Simulation summary

Task: estimate the r²SCAN with HSE06 band edges result for Rh on Nb's site in B-Nb2O5 (C2/c) (remark: a charge may not be stable).
Answer: 0–0 transition energy for electron capture starting from charge state 0 2.06 eV, reorganisation energy λ for electron capture by a centre of charge 0 0.68 eV, average vibrational quantum for electron capture by a centre of charge 0 76 meV, S (Huang–Rhys, lower bound) for e⁻ capture at q = 0 8.9, classical activation energy for non-radiative electron capture by a centre of charge 0 0.69 eV and free-to-bound emission linewidth at 300 K (electron capture in charge state 0) 0.57 eV

Q: What does RPBE//rev-vdW-DF2 give for SiH2I adsorbed at Co/Si-terminated CoSi(100) with 3.2 nm⁻² of pre-adsorbed Me-amd (1.56 nm² cell, Me-amd: N,N'-dimethylacetamidinate) (remark: the same calculation in rev-vdW-DF2 missed its lab check on clean surfaces; the layer has a lower arrangement that the search missed; the clean surface's cell may differ in width)?
A: The adsorption energy relative to that on the clean surface (positive = destabilized) is 1.67 eV.

Task: estimate the r²SCAN+rVV10 result for one CO2 molecule in TiSi2O6 (amorphous) (static geometry at the minimum-energy site of one simulation cell, centre 2.92 Å from the closest atom of the guest-free glass, closest contact O···O = 2.80 Å) (remark: a learned potential made the glass; for the intact gas, which may also react with the glass).
Answer: guest harm. vib. freq. (highest, glass fixed) 2410 cm-1, 2nd highest harmonic frequency of the guest (host atoms fixed) 1360 cm-1, 3rd highest guest harmonic frequency in the frozen-host approximation 640 cm-1, rigid-host harmonic frequency ω of guest mode 4 (in descending order of frequency) 640 cm-1, rigid-host harmonic frequency ω of guest mode 5 (in descending order of frequency) 150 cm-1 and rigid-host harmonic frequency ω of guest mode 6 (in descending order of frequency) 90 cm-1

Task: estimate the DLPNO-CCSD(T)/CBS//B3LYP-D4 plus ωB97M-V/SMD solvation result for the aqueous reaction SiF3(SiH(SiH3)2) + H2O2 → SiF3(OSiH(SiH3)2) + H2O (undissociated molecules at 1 mol/L in pure water, no explicit solvent) (remark: checked against only a few measurements).
Answer: ΔG_rxn at 25 °C -523.6 kJ mol⁻¹